Computed values

tin interstitial in amorphous Al2O3, charge 0 e, most stable site in each amorphous cell, cell-averaged | r2SCAN (remark: not checked against measurements; a learned potential made the glass) | solution energy referenced to bulk Sn: 3.13 eV | incorporation energy relative to an isolated Sn atom: 0.01 eV